Computed values

Q: What does LDA give for polar orthorhombic (Pca21) HfO2 with Si on 6.25% of the cation sites ((001) film at 0% biaxial strain, one quasi-random Hf30Si2O64 cell, single domain, axis 1 the long one and 3 along the polarization as counted from fluorite) (remark: not checked against measurements)?
A: The C44 is 88 GPa, the C55 is 65 GPa and the C66 is 111 GPa.

Task: estimate the rev-vdW-DF2//r²SCAN+rVV10 result for the reaction Cu(acac)* + Cl* → Cu vacancy + CuCl(acac)(g) at a top Cu atom (originally bonded to 4 Cl) on CuCl2(001) surface (surface area of 1.67 nm² per cell) (remark: not checked against measurements; a lower magnetic state may exist; its electronic state is in doubt).
Answer: etch product desorption energy 1.46 eV

Q: What does ωB97M-V//ωB97X-D3(BJ) give for the gas-phase dissociative electron attachment e⁻ + CH2(SiMe3)2 → CH2SiMe3⁻ + SiMe3 (parent molecule: bis(trimethylsilyl)methane) (remark: not checked against measurements)?
A: The thermochemical threshold E_th(0 K) is 3.16 eV.

Q: What does r²SCAN give for an O atom (bonded to 1 Ga and 3 Zn; 3.01 Å from the defect) at an O vacancy holding one H (charge +1; as H on metal; the missing O was bonded to 1 Ga and 2 Zn; nearest metals Ga at 1.9 Å, Zn at 2.0 Å, Zn at 2.3 Å, In at 3.0 Å and Ga at 3.4 Å) in a-In–Ga–Zn–O with cation ratio In:Ga:Zn = 5:1:3 (remark: such values missed their lab check; a learned potential made the glass)?
A: The electric quadrupole coupling constant C_Q of the O-17 nucleus is -1.43 MHz and the asymmetry parameter of the nuclear quadrupole interaction is 0.43.